Simulation summary

[r2SCAN meta-GGA] tetragonal ordered RuPdSb0.5As0.5 [P-4m2]: isotropic aggregate V_S = 2.394 km/s, Debye temperature from elastic constants = 310.7 K
[DFT (PBEsol)] TiTaMnIr, thin (110)-oriented layer, about 9 Å thick, with Co for the outermost Ir: ⟨d_NN⟩ = 2.500 angstrom, thickness t measured between outermost atomic centres = 6.530 angstrom, nearest-neighbor distance between a substituted site and the rest of the film = 2.391 angstrom
[DFT-LDA] Mg9Si5 [P63/m], Ni substituting for Mg (11-fold site), 1 in 18: average DOS within approximately ±0.4 eV of the Fermi level = 0.257 states/eV per atom
[HISS] monoclinic Ba3LaO4 (010) [C2/m], 9.4 Å film: calculated band gap = 0.0 eV
[DFT (PBEsol)] cubic Rb2CdNiF6 [Fm-3m] (remark: not the ground state): volume = 15 A^3/atom
[DFT (PBEsol)] tetragonal AgCuHgGeSe4 [I-4], neutral Cu monovacancy (VCu), 32-atom cell, from the pure elements: E_form = 0.5 eV
[PET-OMat-S (machine-learned potential)] MgCN2 [I-42d]: E_f = -0.6 eV/atom; vs experimental value: MgCN2 (R-3m): formation enthalpy = -61 kcal/mol (298 K)
[r2SCAN meta-GGA] orthorhombic ScZrCu10 [Pmmm], neutral Cu monovacancy (VCu) (site 1 of 5), 24-atom cell: average outward displacement of the defect's nearest neighbors = -0.087 angstrom, maximum displacement of a host atom from its unrelaxed position = 0.148 angstrom
[HSE06 hybrid DFT] orthorhombic Pd2NiSe4 [Imma]: average DOS within approximately ±0.4 eV of the Fermi level = 0.382 states/eV per atom
[r2SCAN meta-GGA] Cr3WMo2C6 [P3m1]: E_f = 0.0 eV/atom
[DFT-LDA] tetragonal Zr2PtSi2 [P4/mbm], substitutional Au impurity at the Pt site (AuPt), 1 in 6 (remark: doubtful: it includes the strain energy of another functional's geometry): substitutional energy = 1.4 eV
[vdW-DF2] monoclinic Al3B5N5P3 [Cm], neutral Al monovacancy (VAl) (site 3 of 3), 32-atom cell (remark: doubtful: the moment doesn't fit the electron count, so bands are partly filled on this k-mesh): total magnetic moment per cell = 0.895 μ_B, highest spin magnetic moment among all atomic sites = 0.251 μ_B
[DFT (PBEsol)] orthorhombic Ca2PF [Pmmn]: volume = 21 A^3/atom
[MACE-MPA-0 (machine-learned potential)] orthorhombic ordered Sr0.5Ca0.5PdP [Pmm2]: arithmetic mean of the Voigt and Reuss shear moduli = 32.45 GPa, Hill Young's modulus E_H = 85.01 GPa, frequency of the highest optical mode at Γ in the computed cell = 289.5 1/cm, ν_H = 0.310, longitudinal sound speed in the polycrystalline material = 4.724 km/s, isotropic aggregate V_S = 2.480 km/s
[PET-MAD-S 1.6 (machine-learned potential)] tetragonal CaPt2GaSi [P4/nmm]: arithmetic mean of the Voigt and Reuss shear moduli = 18.88 GPa, Hill Young's modulus E_H = 53.48 GPa, C11 = 141.7 GPa, C12 = 63.53 GPa, C13 = 105.6 GPa, C33 = 151.6 GPa
[DFT (PBEsol)] monoclinic TaNbO5 (010) [P21/m], 9.6 Å film: valence band maximum below the vacuum level = 6.2 eV